First-principles data

According to DFT-HSE06, a defect pair of a F interstitial defect and a substitutional B impurity at the Si site in 4H-silicon carbide (P63mc, No. 186) (4H polytype, charge -1, spin 1/2, on the quasi-cubic site of Si, about C1 symmetry, nucleus: C with 4 Si at 1.88 to 1.91 Å, 3.31 Å from the atom with the most spin) (remark: this charge is never the stable one) has an isotropic ¹³C hyperfine coupling a of 23.6 MHz, an axial ¹³C hyperfine coupling b (A∥ = a + 2b) of 2.65 MHz, a net spin on the atom (in its Voronoi cell) of 0.025 electrons, a net s spin on the atom (in its PAW sphere) of 0.004 electrons and a net p spin on the atom (in its PAW sphere) of 0.013 electrons.